crystal; symmetry; case; theory; result
rock salt BaS; -; at 3 GPa; PET-OMAD-S (machine-learned potential); "direction-averaged lattice contribution to the thermal conductivity at 300 K 8.214 W/m·K; κl,avg (300 K, no isotope scattering) 8.275 W/m·K"
trigonal TiSi2C3; #156; -0.75% isotropic strain within the (0001) plane; PET-OMat-S (machine-learned potential); "direction-averaged lattice contribution to the thermal conductivity at 300 K 104.3 W/m·K; lattice contribution to the thermal conductivity normal to the c axis at 300 K 131.1 W/m·K; phonon thermal conductivity along the c-axis at 300 K 50.66 W/m·K; κl,avg (300 K, no isotope scattering) 116.2 W/m·K"